Computed values

Q: What does r2SCAN give for the (100) surface of Hg2ZnO3 [Cmc21]?
A: The surface energy γ is 0.54 J m-2.

Task: estimate the r2SCAN result for a TbHf2Co9(01-12) slab [R-3m].
Answer: surface energy γ 2.20 J m-2

Task: estimate the r2SCAN result for a Sm2PdGa3(2 0 -1) slab [Cm].
Answer: surface energy γ 0.97 J m-2

Q: What does HSE06 give for Na3WN3 [Cc]?
A: The calculated energy band gap is 2.85 eV.

Q: What does PBEsol give for an AlSn15O32(0 0 1) slab [Fmmm]?
A: The surface energy γ is 1.11 J m-2.

Q: What does r2SCAN give for InAsF6 [R-3]?
A: The net spin moment is 0.00 μB per atom.

Task: estimate the r2SCAN+rVV10 result for Tl2TiTeO6 [R3].
Answer: incompressibility 42 GPa

Task: estimate the HSE06 result for YWO4Br [P-1].
Answer: net spin moment 0.00 μB per atom